[HSE06] orthorhombic Al₂PtCo₃Ir₂ (Pmmm), biaxially strained by +0.5% in the (001) plane: total magnetic moment per atom = 0.87 μB per atom
[HSE03] rhombohedral Ni₃IrTi₄ (R3̄m), biaxially strained by +0.8% in the (0001) plane: DOS within ~0.2 eV of EF = 0.935 states/eV per atom, E(ε) − E(0) = 1.142 meV atom⁻¹, direction-averaged in-plane stress σip (positive for tension) = 1.642 GPa